DFT results

vacant O site near the boundary between non-crystalline Al2O3 and non-crystalline InGa3Zn2O8, at a depth of 0.3 Å in amorphous InGa3Zn2O8 from interface 1 / r²SCAN (remark: one site in one model; a metastable level in HSE06; the glass itself may hold the carrier; the same calculation in HSE06 missed its lab check) / transition level above valence band of amorphous InGa3Zn2O8 (+1/0): 1.24 eV
an O vacancy near the interface of amorphous HfO2 on amorphous InGa3Zn2O8, 5.5 Å into the amorphous HfO2 from interface 2, at a site bonded to 4 Hf / HSE (remark: one site in one model; one charge is only metastable; a nearby site is lower; a lower state of another sort isn't counted; a lower structure may be missing; this method missed its lab check) / transition level above valence band of amorphous InGa3Zn2O8 (+2/+1): 3.10 eV / transition level below conduction band of amorphous InGa3Zn2O8 (+2/+1): -0.24 eV / transition level above valence band of amorphous HfO2 (+2/+1): 3.00 eV / transition level below conduction band of amorphous HfO2 (+2/+1): 2.56 eV